Simulation summary

[PBE] cubic RbF (Fm-3m, #225), (001) surface plane, 8.2 Å film: CBM depth below vacuum = 0.76 eV
[PBE] trigonal B2PSb (P3m1, #156), (11-20) surface plane, 6.9 Å film: CBM depth below vacuum = 4.29 eV
[PBE] trigonal GeSi3C3Sn (P3m1, #156), (11-20) surface plane, 6.8 Å film: CBM depth below vacuum = 4.27 eV
[PBE0@PBE] WMoTe4 (Cm), sheet, 3 layers (remark: doubtful): CBM depth below vacuum = 3.30 eV
[PBEsol+D3(BJ)] strontiofluorite (SrF2), (111) surface plane, 10.0 Å film: CBM depth below vacuum = 0.53 eV
[PBE] rhombohedral ScAlO3 (R3c, #161), (11-20) surface plane, 10.2 Å film: CBM depth below vacuum = 2.78 eV
[PBEsol] MgO, (001) slab, about 10 Å thick, with Ge for the outermost Mg: CBM depth below vacuum = 3.19 eV
[PBE+D3(BJ)] rhombohedral MoSTe (R3m, #160), atomically thin sheet, 1 layer (remark: doubtful): CBM depth below vacuum = 3.28 eV
[PBE+D3] Bi2InSbTe6, neutral Sb-on-Bi antisite (site 1 of 2) in a sheet, 20-atom cell (remark: doubtful): CBM depth below vacuum = 4.85 eV
[PBEsol] SiGe (R-3m), (11-20) surface, 9.9 Å film, hydrogen-capped: CBM depth below vacuum = 3.66 eV
[LDA] trigonal Si3CGe2 (P3m1, #156), (11-20) surface plane, 3.6 Å film: CBM depth below vacuum = 4.59 eV
[PBE] quartz (SiO2) (P3121, #152), (0001) surface plane, 9.1 Å film: CBM depth below vacuum = 4.86 eV [experimental value: SiO2 (phase not stated): electron affinity 0.9 eV]